First-principles data

| Compound | Symmetry | System | Theory | Remark | Result |
|---|---|---|---|---|---|
| a-Ga-Zn-O (cation ratio Ga:Zn = 1:5) | - | O atom (bonded to 4 Zn; 3.37 Å from the defect) at an O vacancy (charge +2; the missing O was bonded to 4 Zn; nearest metals Zn at 2.1 Å, Zn at 2.4 Å, Zn at 2.5 Å, Zn at 2.5 Å and Zn at 3.0 Å) | DFT (r2SCAN) | such values missed their lab check; a learned potential made the glass | ¹⁷O C_Q 1.49 MHz; ηQ 0.14 |
| the reaction Ir(CH2CHCHCH2)(Cp)* → Ir(CH2CHCHCH2)* + (Cp)* on Ir(111) precovered with 5.6 NH per nm² | - | 1.61 nm² cell | harmonic transition-state theory on RPBE//rev-vdW-DF2 | the layer has a lower arrangement that the search missed; counts from the reactant's rearranged layer; the top may be too high, as its layer is in a higher form than the reactant's; the search may have missed a lower arrangement of the layer; DFT didn't follow the whole path; may be too fast, as any rise to the separated fragments isn't counted | log10 of the reactive sticking coefficient at 300 °C, neglecting site blocking by the layer -34.0 |
| Si₂=N• dangling bond with added H near the polar-face Si₃N₄/GaN interface | - | Ga-face (0001) GaN/a-Si₃N₄ interface 1, 5.4 Å into the Si₃N₄ | hybrid DFT (HSE06) | one site in one model; a lower structure may be missing; a form with H as a separate proton is probably lower; not checked against measurements | dissociation energy for release of a free H atom, defect charge q = 0 in both initial and final states 4.76 eV; E_bind(H) (relative to the isolated atom, εF at the VBM of GaN, positive if exothermic) 3.16 eV |
| protonolysis channel of the gas-phase TaI₅ + (CH₃)₂NNH₂ reaction leading to Ta(CH₃N(CH₃)NH)I4 + HI | - | - | r2SCAN-D4//ωB97X-D3(BJ) | the same calculation in ωB97M-V missed its lab check on activation energies | relative enthalpy ΔH of the singlet TS in step 2 of 2 at 298 K (separated reactants as zero) -41.0 kJ mol⁻¹ |
| (111) surface of germanium with one Br atop every top-layer Ge atom | - | etch step (*Ge)2GeBr2 + HF(g) → (*Ge)GeBr2F + *GeH (HF breaking the Ge-Ge back bond; once the site has reacted with 1 Br2), 1.25 nm² surface cell | RPBE//r2SCAN+rVV10 | not checked against measurements; an adsorbed atom starts beneath the surface; includes the strain of a crowded layer; its electronic state is in doubt; other bonds change too; the path was followed in a higher electronic state | reaction energy referenced to the separated reactants -1.74 eV |
| a bilayer of SnSSe (S-Sn-Se from the bottom) on ZrS2 with its upper layer shifted 7/12 of the cell's long diagonal from AbC CaB stacking | - | sites lettered from the bottom, anions in capitals, strained to a common lattice, AbC AbC is at 1/3 | r2SCAN+rVV10 | not checked against measurements | bilayer energy minus that of the AbC AbC stacking sequence 19.65 meV per unit cell; d_int (distance between the layers' facing atomic planes) 3.144 Å; electrostatic potential of the top vacuum region relative to the bottom one 278.1 mV |
| hydroxylated monoclinic HfO2(-111), with 2.3 terminal OH and 2.3 bridging OH per nm² | - | band of the bend of OH bonded to two Hf (the higher in wavenumber of 2 such; one mode per cell) at the reacting site before the step O-H* + AlEt3 → O-AlEt2* + C2H6, 1.3 nm² cell | r2SCAN+rVV10 | not checked against measurements | IR intensity per cell with the field normal to the surface 0.4 km/mol |
| dissociation of adsorbed CHCHCHCHCO into adsorbed CCHCHCHCO and H on Pt(111) | - | - | RPBE//rev-vdW-DF2 | - | reaction barrier measured from the adsorbed reactant 0.66 eV |
| c-boron arsenide | - | vacancy–arsenic defect pair (v(B)–As(B)), charge -1, atom: As with 3 B at 2.07 Å, 2.0 Å from the defect | r2SCAN ΔSCF | such values missed their lab check; one k-point can split like atoms by about 0.3 eV | As 3d binding energy shift with respect to the pristine bulk -1.77 eV; initial-state As 3d binding-energy shift with respect to the pristine crystal -1.73 eV; core-hole screening component of the arsenic 3d XPS chemical shift vs. the defect-free crystal -0.04 eV |
| the reaction Rh(cod)(Cp)* + O* → Rh(cod)* + cyclo[CH(O)CHCHCHCH]* on Rh(211) precovered with 7.9 O per nm² | - | 1.78 nm² cell, cod: 1,5-cyclooctadiene | RPBE//rev-vdW-DF2 | the surface itself rearranges; the layer rearranges into a higher form than its reference, and a lower one may exist; an adsorbate's ring lies on the surface, and has nearly left its metal; the barrier may be too high, as the path starts above the reactants' lowest state; the barrier may be too low, as DFT didn't follow the whole path; DFT didn't follow the whole path | activation energy Ea (reference: reactants adsorbed separately) 0.99 eV |
| MgO (magnesia) | - | fluorine–boron defect pair (F(O)–B(Mg)), charge +1, spin 1/2, about Cs symmetry, nucleus: Mg with 6 O at 2.04 to 2.11 Å and 1 B at 2.54 Å, 2.54 Å from the atom with the most spin, mean of 2 alike | DD-PBE0 on HSE06 geometries | the isotropic part lacks core polarization | isotropic HFCC of magnesium-25 -3.32 MHz; b(²⁵Mg) = (A∥ − a)/2 -0.16 MHz |
| ZrSi₂ (zirconium disilicide) | Cmcm | Bᵢ diffusion, at the energy minimum B displaces one Si atom and sits on its lattice site | DFT (r2SCAN) | not checked against measurements; an unconverged hop may be higher | activation energy for migration along [001] neglecting zero-point energy 1.14 eV; Em along [001] (with ZPE) 1.13 eV |
| amorphous indium gallium zinc oxide with an atomic ratio of In:Ga:Zn = 1:2:1 | - | Ga atom (bonded to 5 O; to 4 O without the defect; 2.34 Å from the defect) at interstitial H (charge -1; as a hydroxyl; nearest metals Ga at 2.3 Å, Ga at 2.4 Å, In at 2.5 Å, Ga at 2.6 Å and In at 2.9 Å) | HSE06 on r2SCAN geometries | such values missed their lab check; a learned potential made the glass; metals trap two of the electrons, and in HSE06 such forms are almost never as stable as charge +1; includes a lasting rearrangement of the glass | ⁷¹Ga C_Q -24.8 MHz |
| N in-diffusion at Sc-terminated ScSi(010) | - | lattice constants c < a < b, 1.7 N atoms/nm², from the most stable on-surface site down to the most stable site within 2.15 Å of the surface | RPBE on rescaled rev-vdW-DF2 geometries | not checked against measurements; run without spin, though it may be magnetic | overall energy barrier without zero-point correction 1.69 eV |
| 6-cation-layer unsupported (101) slab of anatase TiO₂ (space group I41/amd) | - | 2×1 lateral cell (39 Å²), no adsorbates, 2 substitutional Nd at Ti sites and 1 V_O, dopants in the subsurface cation layer | one-shot HSE06 on r2SCAN+rVV10 orbitals and geometries | not checked against measurements; includes a move of the O vacancy to the surface | solution energy (taking up hexagonal Nd2O3 and giving off rutile TiO2) 0.670 eV per Nd |
| amorphous InGaZnO₄ with a surface OH density of 6.9 nm⁻² | - | band of the O-H stretch of hydrogen-bonded OH bonded to Ga and In (one mode per cell) at the reacting site after the step O-MoO2Cl* + H2O → O-MoO2(OH)* + HCl (earlier: MoO2Cl2 binds at O-H and loses Cl as HCl), cell area 1.2 nm² | DFT (PBEsol) | such values missed their lab check in r2SCAN+rVV10; one small patch, and a learned potential made the glass; the product may have lower forms | harmonic wavenumber 3404 1/cm |